Task: estimate the MACE-MPA-0 (machine-learned potential) result for InGa2AlSb4 [R3m].
Answer: volume 31.3 Å³/atom